Computed values

formula, space group, system, method, remark, calculated E_gap [eV]
Cu3In, P63/mmc, -, HSE, -, 0.00
Zn3STeSe, Cc, -, LDA, -, 1.10
Al5P2AsSb2, R3m, -1% biaxial strain in the (0001) plane, LDA, -, 0.23
TiMoCu2, Imm2, -, HSE, -, 0.00
Rb2SeF4Br2, I4/mmm, -, HSE, -, 2.79
Nb2Mn3Sn, R-3m, on the lattice of Nb2Mn3Ge, HISS, -, 0.00
TiPtSi, F-43m, -, TM, -, 0.99
SrMg2Ti2O7, Imm2, -1% uniaxial strain along [100], GGA-PBEsol, -, 2.25
Ge2AsPSe2, P-1, -, HSE06+D3(BJ), -, 1.04
LiTaIrIn, F-43m, -, MVS, -, 1.33
B3N2P, Imm2, "+3.6% biaxial strain in the (100) plane, other dimensions held", evGW0@r2SCAN, -, 1.65
NiIn2SnBi, P3m1, -, HSE, -, 0.00
FeCd3Se4, P-42m, -, r²SCAN, doubtful: this method may have relaxed the cell to another structure than the given one, 0.32
HfTaTi2N4, I4/mmm, -, LDA, -, 0.00
Al2AsSb, P-4m2, -1.5% uniaxial strain along [110], DD-PBE0, -, 1.10
Sr2LaTaO6, R-3, on the lattice of Ba2LaTaO6, rev-vdW-DF2, -, 3.63
hafnium molybdate, P-3m1, -3.6% biaxial strain in the (0001) plane, HSE06+D3, -, 4.79
Ge7Si5C2, R3m, -, HISS, -, 0.00
CdHg3O4, Pm, -, LDA, -, 0.50
Mg2CdZnO4, P-4m2, -, DD-RSH-CAM+SOC, -, 4.45
Hf4PdHg, P4/mmm, -, HSE, -, 0.00
MgScGaO4, Imma, -, HISS, -, 5.81
Mg2Cd, C2/c, on the lattice of Mg2Rh, HSE, -, 0.00
thortveitite-type Sc2Ge2O7, C2/m, -3% biaxial strain in the (100) plane, AM05, -, 4.50
BaCa2As2, P-3m1, on the lattice of BaCa2P2, HLE17, -, 2.04
In4NSb3, Pmm2, -, HSE03+SOC, -, 0.00
Y6AlSn, P4/mmm, -, SCAN, -, 0.00
RbCd4P2Bi, R-3m, -, HSE, -, 0.00
Ba3Zr2PbO9, P-3m1, -0.75% biaxial strain in the (0001) plane, B1WC, -, 4.37
SnZrI6, R-3, -, GGA-PBEsol, -, 0.92
Al3BP4, R3m, on the lattice of Al3BAs4, HSE, -, 1.56
Fr3CsPt2H4, Amm2, "+3% biaxial strain in the (100) plane, other dimensions held", HISS, -, 2.21